Formula, System, Functional, Remark, Result
a-SiO2 (4.1 OH/nm²), "reaction O-H* + Si2H6 → O-SiH2(SiH3)* + H2, 1.45 nm² supercell", HSE06-D3(BJ)//r²SCAN+rVV10, r2SCAN+rVV10 missed its lab check on barriers; one patch of a glass that a learned potential made; the slab has a lower form, activation barrier (from the adsorbed state) 1.67 eV; transition-state energy (relative to the separated reactants) 1.01 eV
Si, "Sn-vacancy complex (Sn_Si–V_Si), total magnetization (μB): 1 for q = +1, 2 for q = 0", HSE, it has rearranged away from the named sites; the spin is unsure; such values missed their lab check, "relaxation energy (charge +1, from the geometry of charge 0) 0.03 eV; Huang Rhys factor (charge +1, from the geometry of charge 0) 1.3; effective phonon energy (charge +1, along the +1/0 configuration coordinate) 24 meV; relaxation energy (charge 0, from the geometry of charge +1) 0.04 eV; Huang Rhys factor (charge 0, from the geometry of charge +1) 1.4; effective phonon energy (charge 0, along the +1/0 configuration coordinate) 26 meV"
the gas-phase dissociative electron attachment e⁻ + Si(OEt)2 → Si(OEt)⁻ + OEt, -, CCSD(T)//ωB97X-D3(BJ), not checked against measurements; a structure keeps a stray imaginary mode, thermochemical threshold energy at 0 K 4.37 eV
Cu2O(100) with 5.6 bridging OH per nm² (a model of copper's native oxide), "reaction C2H3O2* + H2O → AcOH + OH* at a full inhibitor layer of acetic acid (bound by AcOH + OH* → C2H3O2* + H2O; 5.6 per nm²), 1.43 nm² cell, gas at 10 Pa", transition-state theory on rev-vdW-DF2//r²SCAN+rVV10, r2SCAN+rVV10 missed its lab check on layers' densities and losses; the reference surface relaxed to a lower form, Arrhenius activation energy of desorption of the gaseous product (250 °C) 0.61 eV; log10 of the rate constant of desorption of the gaseous product in s⁻¹ (250 °C) 11.9
the reaction CCHCHC(C)CHC* → CCHCHCC* + CHC* on Rh(211), -, harmonic transition-state theory on r²SCAN+rVV10//rev-vdW-DF2, the same calculation in rev-vdW-DF2 missed its lab check on barriers; the slab's lower magnetic state isn't used, "log10 of the forward rate constant in s⁻¹ (200 °C) 1.5; log10 of the forward rate constant in s⁻¹ (300 °C) 3.6; log10 of the forward rate constant in s⁻¹ (400 °C) 5.1; log10 of the backward rate constant in s⁻¹ (300 °C, per site at unit coverages) -2.5"
N on O's site in amorphous InGaZnO4 of low density (5.24 g/cm³), "at an O site originally bonded to Ga at 1.82 Å, In at 2.15 Å, In at 2.19 Å", DD-PBE0, "a learned potential made the glass; not checked against measurements, and a related check on crystals missed; a single hole may be bound too weakly; one site in one model", effective correlation energy U 1.14 eV
β-Si3N4(0001) surface with 6.0 NH2/nm² and 6.0 NH/nm², "reaction N-H* + SiH2(NEt2)2 → N-SiH(NEt2)2* + H2 (first ligand exchange), 1.50 nm² supercell", HSE06-D3(BJ)//r²SCAN+rVV10, -, "lowest unoccupied level of the slab (after the step, with any gaseous product gone, relative to vacuum) -0.78 eV"
gaseous GeH2Cl2, -, PBE0-D3(BJ), -, dipole moment 2.02 D; HOMO energy -9.02 eV; calculated HOMO-LUMO gap 7.95 eV; zero-point energy 49.0 kJ/mol; standard entropy at 298 K 301 J/(mol K); harmonic wavenumber of the strongest infrared band 776 cm-1